DFT results

[PBEsol] Sr2AsH (P4/mmm), neutral Va_As defect, supercell of 32 atoms: N(E) within ~0.4 eV of E_F = 0.149 states/eV per atom
[PBE] ordered Sn0.125Si0.375Ge0.5 (P3m1), Bi_Ge defect (site 3 of 4), 1 out of 16: N(E) within ~0.4 eV of E_F = 0.124 states/eV per atom
[RPBE] ordered NbAs0.5P0.5 (Cm): N(E) within ~0.4 eV of E_F = 0.281 states/eV per atom
[PBEsol] La3ThZn2 (Fmm2): N(E) within ~0.4 eV of E_F = 1.152 states/eV per atom, G_H = 19.99 GPa, Hill-averaged Young's modulus = 53.05 GPa, maximum phonon frequency at Γ (simulation cell) = 199.8 cm⁻¹, mixing energy relative to Th2Zn and La2Zn in the I4/mcm structure = 24.82 meV atom⁻¹, isotropic Poisson ratio (VRH) = 0.327